Computed values

Ni6O7 (space group P-1), (104) surface by RPBE => RPBE adsorption energy of H -0.63 eV, RPBE-calculated adsorption energy E$_{ads}$ for CH$_3$ 1.08 eV, ΔE(*H) − ΔE(*CH$_3$) (GGA-RPBE) -1.71 eV
(1 1 0) Hf$_5$Te$_4$ surface (space group I4/m) by RPBE => RPBE adsorption energy of H -0.08 eV, RPBE-calculated adsorption energy E$_{ads}$ for OH -1.26 eV, ΔE(*H) − ΔE(*OH) (GGA-RPBE) 1.18 eV
(0 1 0) Zr$_3$ZnGa$_3$ surface (space group C2/m), slab: large by RPBE => RPBE adsorption energy of H -1.13 eV
(0001) BaRu$_2$O$_6$ surface (space group P$\bar{3}$1m), slab: large by RPBE => RPBE adsorption energy of H -0.83 eV, RPBE-calculated adsorption energy E$_{ads}$ for CH$_3$ 0.58 eV, ΔE(*H) − ΔE(*CH$_3$) (GGA-RPBE) -1.41 eV
Mn5Si3-type pentatitanium trisilicide by RPBE => RPBE adsorption energy of H -1.204 eV
(2 1 0) Rh$_2$Sn surface (space group Pnma) by RPBE => RPBE adsorption energy of H -0.56 eV, RPBE adsorption energy of S -1.66 eV, RPBE adsorption energy of H relative to that of S 1.11 eV
(2 0 1) Dy$_4$AsTe$_3$ surface (space group Cmmm) by RPBE => RPBE adsorption energy of H 0.00 eV
(11$\bar{2}$2) Zr$_5$Sn$_3$P surface (space group P6$_3$/mcm) by RPBE => RPBE adsorption energy of H -0.911 eV
PrOs2P2 (space group P3221), (20-21) surface by RPBE => RPBE adsorption energy of H -0.84 eV
La2Re2Si2C (space group C2/m), (001) surface by RPBE => RPBE adsorption energy of H -0.42 eV
(1 1 0) ZrNb$_2$ surface (space group I4/mmm), slab: large by RPBE => RPBE adsorption energy of H -0.843 eV
Hf$_5$BN$_4$ (space group I4/m) by RPBE => RPBE adsorption energy of H -0.08 eV, RPBE adsorption energy of S -1.78 eV, RPBE adsorption energy of H relative to that of S 1.70 eV
LaMg$_4$Pd$_2$ (space group P4$_2$/mnm) by RPBE => RPBE adsorption energy of H -0.56 eV
Fe2GaAl (space group Pmmm), (011) surface by RPBE => RPBE adsorption energy of H -0.29 eV, RPBE-calculated adsorption energy E$_{ads}$ for OH -0.45 eV, ΔE(*H) − ΔE(*OH) (GGA-RPBE) 0.16 eV
(1 1 0) ZnInGeAs$_3$ surface (space group I$\bar{4}$2d) by RPBE (remark: relaxed again to a volume 9% larger than its try's) => RPBE adsorption energy of H -0.01 eV
In3S4 (space group I-43m), (100) surface by RPBE => RPBE adsorption energy of H 0.48 eV
LiCoN (space group Pmma), (001) surface by RPBE => RPBE adsorption energy of H -0.48 eV
(010) Ag2HgSnTe3S surface (space group Cm, #8) by RPBE (remark: relaxed again to an a axis 9% longer than its try's) => RPBE adsorption energy of H 0.49 eV
(10$\bar{1}$0) BaPt$_5$ surface (space group P6/mmm) by RPBE => RPBE adsorption energy of H -0.52 eV, RPBE-calculated adsorption energy E$_{ads}$ for CO -2.15 eV, ΔE(*H) − ΔE(*CO) (GGA-RPBE) 1.63 eV
(1 1 0) Nb$_5$Te$_4$ surface (space group I4/m) by RPBE => RPBE adsorption energy of H 0.07 eV
(10$\bar{1}$0) Zn$_2$Co$_3$O$_8$ surface (space group P6$_3$mc) by RPBE => RPBE adsorption energy of H -2.02 eV
(1 1 2) Pd$_2$Au$_5$Zn surface (space group P4mm) by RPBE => RPBE adsorption energy of H -0.25 eV, RPBE adsorption energy of S -0.69 eV, RPBE adsorption energy of H relative to that of S 0.44 eV
(0 0 1) Ta$_2$Pd$_3$ surface (space group I4/mmm) by RPBE => RPBE adsorption energy of H 0.024 eV, RPBE-calculated adsorption energy E$_{ads}$ for CO -0.53 eV, ΔE(*H) − ΔE(*CO) (GGA-RPBE) 0.56 eV
(0 0 1) La$_3$Pd$_3$Zn$_8$ surface (space group Immm) by RPBE => RPBE adsorption energy of H -0.35 eV